Computed values

transition-state theory on optB88-vdW//r2SCAN+rVV10 run on amorphous HfO₂ with 6.7 OH/nm², Hf(NO3)4 adsorbed on a full inhibitor layer of aniline (bound by aniline + OH* → C6H6N* + H2O; 4.2 per nm²), less one molecule per cell,, 1.19 nm² surface unit cell, gas-phase pressure of 10 Pa (remark: not checked against measurements; one patch of a glass that a learned potential made; with estimated vibrations) finished: log10 of the equilibrium fractional coverage by the intact molecule, ignoring reactions (250 °C) = -5.2